First-principles data

Ce2O(AsO4)2 (Cmce) was studied in r2SCAN, where its As 4p orbital occupancy per atom equals 1.1, its centroid of the occupied As 4p PDOS (E$_{VBM}$ = 0) equals -4.17 eV, its O 2p orbital occupancy per atom equals 4.8 and its centroid of the occupied O 2p PDOS (E$_{VBM}$ = 0) equals -1.71 eV.
C7H4N4O3Zn (P21/c) was studied in r²SCAN+rVV10, where its N 2p orbital occupancy per atom equals 3.7, its centroid of the occupied N 2p PDOS (E$_{VBM}$ = 0) equals -4.84 eV, its H 1s orbital occupancy per atom equals 0.7 and its centroid of the occupied H 1s PDOS (E$_{VBM}$ = 0) equals -6.17 eV.
Within r²SCAN+U, K$_{2}$NaUCl$_{6}$ (P2$_{1}$/c, #14) is found to have a K 3p orbital occupancy per atom of 6.0, a centroid of the occupied K 3p PDOS (E$_{VBM}$ = 0) of -14.30 eV, a U 6d orbital occupancy per atom of 1.7, a U 5f orbital occupancy per atom of 3.2, a centroid of the occupied U 5f PDOS (E$_{VBM}$ = 0) of -0.09 eV and a Cl 3p orbital occupancy per atom of 5.6.
Within r2SCAN, Ti$_{4}$AsN$_{2}$ (Cmcm, #63) is found to have a N 2p orbital occupancy per atom of 4.2 and a mean energy of the filled nitrogen 2p states measured from the Fermi level of -5.40 eV.
W$_{2}$FePt (I4/mmm, #139) was studied in r2SCAN, where its W 5d orbital occupancy per atom equals 5.0, its mean energy of the filled tungsten 5d states measured from the Fermi level equals -3.11 eV, its Fe 3d orbital occupancy per atom equals 6.6, its mean energy of the filled iron 3d states measured from the Fermi level equals -2.87 eV, its Pt 5d orbital occupancy per atom equals 8.8 and its mean energy of the filled platinum 5d states measured from the Fermi level equals -4.63 eV.
Within r2SCAN, LaZnGe (P63/mmc) is found to have a Ge 4s orbital occupancy per atom of 1.5, a mean energy of the filled germanium 4s states measured from the Fermi level of -8.59 eV, a Ge 4p orbital occupancy per atom of 3.4 and a mean energy of the filled germanium 4p states measured from the Fermi level of -2.27 eV.
Pd3Pb2As (Cmc21) was studied in r2SCAN, where its As 4s orbital occupancy per atom equals 1.6, its mean energy of the filled arsenic 4s states measured from the Fermi level equals -11.64 eV, its As 4p orbital occupancy per atom equals 3.5 and its mean energy of the filled arsenic 4p states measured from the Fermi level equals -4.09 eV.
Within r2SCAN, YSc2AgC (P4/mmm) is found to have a C 2p orbital occupancy per atom of 3.5 and a mean energy of the filled carbon 2p states measured from the Fermi level of -2.38 eV.